First-principles data

| Formula | Space group | Theory | Elastic modulus C$_{44}$ [GPa] | Poisson's ratio (Voigt–Reuss–Hill average) | Longitudinal wave velocity of the polycrystalline aggregate [km s⁻¹] | S-wave velocity of the polycrystalline material [km s⁻¹] | Debye temperature (elastic) [K] |
|---|---|---|---|---|---|---|---|
| CaLaPdCu | F-43m | DFT-r2SCAN | 22.62 | 0.325 | 3.826 | 1.947 | 227.8 |